Simulation summary

Calculations on AlAs (F-43m) with Ge on 6.25% of the As sites (1.4×10²¹ cm⁻³) (periodic array of neutral dopants, at the undoped r2SCAN lattice, no spin-orbit coupling) with HSE06 on r2SCAN geometries (remark: not checked against measurements) yield a shift caused by doping in the lowest of the levels split from the top of the valence band of -0.530 eV, a spectral weight (SW) of the lowest of the levels split from the top of the valence band of 16 %, a valence band edge shift due to doping (second split component from the bottom) of 0.293 eV and a spectral weight of the second-lowest sublevel of the split valence band edge of 83 %.
With ωB97M-V/SMD//B3LYP-D4, we obtain for the aqueous cleavage of the Si-O bond of Si(CH2CH2CF3)(CH3)2-OSiH3 (a cluster model of a silylated oxide or low-k film) by acid hydrolysis with H3O⁺ (3 further explicit waters, etchant at 1 mol/L, associative path) (remark: this method missed its lab check; probably too high, as the hydronium must stay beside the bond) a complexation free energy at 25 °C (reactant complex minus separated reactants) of 40.8 kJ mol⁻¹, a Gibbs free energy of the first transition state (Si-O bond formation and H transfer) relative to the separated reactants at 25 °C of 97.6 kJ mol⁻¹, a G_rel of the intermediate (adduct, 25 °C, separated reactants as reference) of 95.9 kJ mol⁻¹ and a Gibbs free energy of the product complex relative to the separated reactants at 25 °C of 53.5 kJ mol⁻¹.
With r2SCAN meta-GGA, we obtain for O diffusion along the coincidence interface of Ir(111) with N-terminated WC-type TaN(0001) (matched at 16:13 surface cells, rotated by 13.9°, TaN strained by 2.7% and 2.7%) (remark: this method missed its lab check; an idealized interface; metastable, as the host can rebuild around the defect; some host atoms leave their sites in the lowest form) an Em(O_i) along [-101] of 1.67 eV and an Em(O_i) along [1-21] of 1.67 eV.
With LAK on r2SCAN geometries, we obtain for an In atom (bonded to 6 O; 3.78 Å from the defect) at interstitial H (charge -1; as H on metal; nearest metals In at 1.8 Å, In at 1.9 Å, In at 2.9 Å, In at 3.0 Å and Ga at 3.7 Å) in non-crystalline In-Ga oxide of metal composition In:Ga = 2:1 (remark: such values missed their lab check, which had only other elements; a learned potential made the glass; usually not the lowest form at this charge) a C_Q(¹¹⁵In) of -147 MHz.